First-principles data

r2SCAN meta-GGA run on K2BeF4 (Pnma) finished: rms displacement at 298 K (F, a) = 0.139 Å, rms displacement at 298 K (F, b) = 0.162 Å, rms displacement at 298 K (F, c) = 0.156 Å
r2SCAN+SOC run on beta-Ca3N2 (remark: The undoped crystal's own electrons and holes change the coefficient by 10 μV/K or more up to 10¹⁸ per cm³ at 900 K, and the second set's often at heavier doping and lower temperature too. Those values hang on the gap, and on giving electrons and holes the same relaxation time. r2SCAN usually makes a gap too narrow. HSE06 gives these bands a gap of 1.72 eV) finished: undoped carriers of each sign (900 K) = 1.1e+17 per cm³